Simulation summary

Al5Cu7Zr [Cm, no. 8], Zn on the Al site (next to 5 Al, 8 Cu and 1 Zr), on 1 of 10 sublattice sites / HSE06 hybrid DFT / substitutional energy: 0.53 eV
Al2Au8Y [C2/m, no. 12], Zr on the Y site, on 1 of 4 sublattice sites / N12 (remark: doubtful: it includes the strain energy of another functional's geometry) / substitutional energy: 1.13 eV
stannite Cu2ZnGeSe4 [I-42m], W substituting for Cu, 1 in 8 / HSE06 hybrid DFT (remark: doubtful: it includes the strain energy of another functional's geometry) / substitutional energy: 4.18 eV
Ba2Au3CuAs4 [C222], Cd substituting for Au (5-fold site), 1 in 9 / r2SCAN meta-GGA / substitutional energy: 0.18 eV